| Formula | Symmetry | Case | Functional | Electronic density of states near the Fermi level (within about 0.4 eV) [states/eV per atom] |
|---|---|---|---|---|
| trigonal Ga$_{2}$NAs | P3m1, no. 156 | $\mathrm{Vac_{N}}^{0}$ center, 36 atoms/cell | r2SCAN | 0.144 |